Calculated properties

A neutral O vacancy in PbNbO3 (space group Pm-3m) (40-atom cell) was studied in DFT (PBEsol), where its DOS near EF (about ±0.4 eV) equals 0.327 states/eV per atom.
Within DFT (PBEsol), cesium dibromoiodide (space group R-3m, no. 166) is found to have an effective mass of electrons of 0.70 m_e.